First-principles data

Formula, Space group, System, Method, Remark, DOS near EF (about ±0.4 eV) [states/eV per atom]
TiNbIr2SiGe, "P-6m2, hexagonal", periodic 2/2 multilayer, MS-PBEl, doubtful: the cell's symmetry or starting geometry may have kept it from a lower structure, 0.502